Computed values

According to r2SCAN+rVV10, a C atom (in C6H18N3Ti; bonded to 3 H and N; one of 6 alike) of the adsorbed product of the step O-H* + Ti(NMe2)4 → O-Ti(NMe2)3* + HNMe2 on hydroxylated β-Ga2O3(010) surface with 5.8 terminal and 5.8 bridging OH groups per nm² (areal coverage of 0.73 per square nanometer) (remark: the product may have lower forms) has a shortest C–H bond of 1.09 Å, a longest C-H bond distance of 1.10 Å, a r(C-N) of 1.45 Å and a height z (z = 0 at the top heavy atom of the adsorbate-free surface) of 2.1 Å. According to r2SCAN+rVV10, a C atom (bonded to 3 H and C; one of 2 alike) of intact adsorbed acetylacetone (enol) on TiO2(101) (anatase, clean surface) (areal coverage of 0.86 per square nanometer) has a shortest C–H bond of 1.09 Å, a longest C-H bond distance of 1.10 Å, a C-C bond distance of 1.49 Å and a height z (z = 0 at the top heavy atom of the adsorbate-free surface) of 2.7 Å. At the r2SCAN+rVV10 level, a C atom (bonded to 3 H and N; C-N 1.49 Å) of intact adsorbed Hf(NEtMe)4 on pristine (0001) facet of β-phase Si3N4 (areal coverage of 0.67 per square nanometer) (remark: the surface is metastable, as it has a lower form; partly dissociated, with a bond stretched by over 18%) shows a shortest C–H bond of 1.08 Å, a longest C-H bond distance of 1.09 Å and a height z (z = 0 at the top heavy atom of the adsorbate-free surface) of 1.7 Å. At the r2SCAN+rVV10 level, a C atom (bonded to 3 H and N; one of 4 alike) of intact adsorbed SiH2(NMe2)2 on Ir(111) surface with a 1/4 ML (2×2) oxygen overlayer in fcc hollow sites (areal coverage of 0.98 per square nanometer) (remark: at best metastable, as a reacted form is lower) shows a shortest C–H bond of 1.09 Å, a longest C-H bond distance of 1.10 Å, a r(C-N) of 1.46 Å and a height z (z = 0 at the top heavy atom of the adsorbate-free surface) of 2.2 Å. According to r2SCAN+rVV10, a C atom (in C5H12CuNO; bonded to 3 H and N; 1.3 Å above the adsorbate-free surface's top heavy atom) of the adsorbed product of the step O-H* + Cu(dmap)2 → O-Cu(dmap)* + Hdmap (dmap = 1-dimethylamino-2-propoxo) on α-cristobalite SiO2(101) surface with 4.9 single silanol groups per nm² (areal coverage of 0.61 per square nanometer) (remark: the product may have lower forms) has a shortest C–H bond of 1.09 Å, a longest C-H bond distance of 1.10 Å and a r(C-N) of 1.47 Å. At the r2SCAN+rVV10 level, a C atom (in C4H10AlO; bonded to 3 H and C) of reacted AlMe2(OiPr) (split into C4H10AlO (on Cu and O) and CH3 (on O)) on pristine Cu2O (111) facet (areal coverage of 0.81 per square nanometer) (remark: another termination may be more stable; the surface is metastable, as it has a lower form; includes a rearrangement of the slab; other products may be lower) shows a shortest C–H bond of 1.09 Å, a longest C-H bond distance of 1.10 Å, a C-C bond distance of 1.52 Å and a height z (z = 0 at the top heavy atom of the adsorbate-free surface) of 3.2 Å.